Within DFT (PBEsol), GaRbH4 (F-43m) ((111) biaxial strain, ε_∥ = +1%, ε_⊥ = 0) is found to have a theoretical band gap of 4.57 eV.
CoNi6Sb (P-6m2) was studied in HSE06 hybrid DFT, where its theoretical band gap equals 0.00 eV.